Calculations on triclinic NbBa2KS4F2 (space group P-1, #2) with r²SCAN+rVV10 yield a G of 6 GPa and a Young modulus of 17 GPa. Calculations on Ho3TaO7 (space group C2221) with r2SCAN yield a G of 91 GPa and a Young modulus of 229 GPa. With r2SCAN, we obtain for orthorhombic MoLuC2 (space group Pnma, #62) a G of 119.6 GPa and a Young modulus of 302 GPa. With r2SCAN, we obtain for hexagonal NbK3O4 (space group P63mc, #186) a G of 7.7 GPa and a Young modulus of 21.3 GPa.